At the MGGAC level, a film, in (010) orientation, of NbW₂Mo (≈9-Å-thick layer, indices in the ordered crystal's lattice basis) shows a density of states within about 0.2 eV of the Fermi energy of 0.642 states/eV per atom.